Q: What does LAK on r2SCAN geometries give for an O atom (bonded to 1 Ga and 3 Zn; 2.91 Å from the defect) at an O vacancy (charge +2; the missing O was bonded to 1 Ga and 3 Zn; nearest metals Ga at 2.0 Å, Zn at 2.1 Å, Zn at 2.7 Å, Zn at 2.8 Å and Ga at 3.4 Å) in a-InGaZnO (In:Ga:Zn = 1:3:6) (remark: such values missed their lab check; a learned potential made the glass)?
A: The nuclear quadrupole coupling constant C_Q of ¹⁷O is -2.40 MHz.

Q: What does rev-vdW-DF2 give for the reaction HCOOH* → HCO* + OH* on Rh(211) precovered with 2.8 CH2CHCH2 per nm² (1.07 nm² cell) (remark: not checked against measurements; an adsorbed state may be short-lived)?
A: The reaction energy with each species adsorbed separately is -0.41 eV.

Q: What does HSE06 on r2SCAN geometries give for a Zn atom (neighbours O at 1.90, 1.95, 2.01 and 2.06 Å; nearest metal Zn at 2.81 Å; 4.79 Å from the defect) at an O vacancy holding one H (charge 0; as H on metal; the missing O was bonded to 1 In and 2 Zn; nearest metals Zn at 1.6 Å, In at 2.1 Å, In at 2.5 Å, Ga at 3.0 Å and Zn at 3.0 Å) in amorphous In-Ga-Zn oxide (In:Ga:Zn = 1:1:4) (remark: a learned potential made the glass; this form is never the stable one in HSE06)?
A: The s-orbital spin population in the atom's PAW sphere is 0.003 electrons, the p-electron spin moment of the atom within its PAW sphere is 0.003 electrons and the d spin density integrated over the atom's PAW sphere is 0.001 electrons.

Q: What does r2SCAN+rVV10 give for the band of the C-C stretch of CH3 bonded to C (2 modes per cell) at the reacting site after the step ZnEt2 → ZnEt* + Et* on clean Ru(0001) surface (1.0 nm² supercell) (remark: not checked against measurements; the product may have lower forms)?
A: The I_IR per cell (E ⊥ surface) is 2.0 km/mol.